formula & symmetry & method & average distance from the Pt site to its 9 nearest neighbors [Å] \\
\hline
Hf$_2$PtGe & P2$_1$/m, monoclinic & DFT (r2SCAN) & 2.786 \\